According to DFT (r2SCAN), BeSe (F4̄3m) (in tension along [110], other stresses relaxed) has a lateral strain ε_lat normal to the plane containing the load axis and [001] at 15% longitudinal tensile strain of -0.1 %, a lateral strain ε_lat normal to the plane containing the load axis and [001] at 17.5% longitudinal tensile strain of -0.2 %, a lateral strain ε_lat normal to the plane containing the load axis and [001] at 20% longitudinal tensile strain of -0.2 %, a lateral strain ε_lat normal to the plane containing the load axis and [001] at 22.5% longitudinal tensile strain of -0.2 %, a lateral strain ε_lat normal to the plane containing the load axis and [001] at 25% longitudinal tensile strain of -0.2 % and a lateral strain ε_lat normal to the plane containing the load axis and [001] at 27.5% longitudinal tensile strain of -0.2 %.

According to r2SCAN+rVV10, AlN in the flat-layer P6_3/mmc-type hexagonal structure (planarity imposed), with Ca on 8.33% and Zr on 8.33% of cation sites (clamped to the wurtzite phase's (0001) plane at +3% biaxial strain, one quasi-random Al40Ca4Zr4N48 cell) has a cell volume divided by the number of cation sites of 20.81 Å3, a c/a ratio of 1.334 and an in-plane film stress, averaged over the two in-plane directions (tensile > 0) of -10.2 GPa.